DFT results

We ran DFT (PBEsol) on MgZnSn2O6 [R3] and found that its B_0 is 157 GPa.
We ran LDA (VWN) on cubic HgCdSb [#216] and found that its calculated band-gap energy is 0.00 eV.
We ran PET-OMat-S (machine-learned potential) on L10 FeNi [P4/mmm] (+1% biaxial strain in the (001) plane) and found that its min. optical phonon freq. at Γ (imag. as negative) is 204.6 1/cm.
When trigonal Ga4TeSe3 [#156] (+0.5% uniaxial strain along [0001]) is calculated with r2SCAN+D3(BJ), the calculated band-gap energy is 0.90 eV.
When trigonal SnTiS4 [#164] is calculated with PBE+D3(BJ), the calculated density is 3.995 g/cm^3, the mean nearest-neighbour distance is 2.497 angstrom, the unit-cell parameter a is 3.531 angstrom, the lattice constant c is 11.35 angstrom and the mean bond length between the Ti site and its 6 nearest neighbours is 2.449 angstrom.
We ran DFT (PBEsol) on rutile VO2 [#136] (remark: doubtful) and found that its maximum spin magnetic moment on a single atom is 0.795 μ_B.
When monoclinic MgCdZn2O4 [#8] (+3% uniaxial strain along [010]) is calculated with DFT (PBEsol), the unit-cell parameter a is 11.99 angstrom, the b lattice parameter is 3.426 angstrom, the lattice constant c is 5.708 angstrom, the calculated density is 5.311 g/cm^3, the mean nearest-neighbour distance is 1.998 angstrom and the minimum distance from Zn to its nearest neighbors is 1.957 angstrom.
We ran SevenNet-0 (machine-learned potential) on Li2TaSbO6 [R-3] and found that its atomic volume is 10.8 Å³/atom.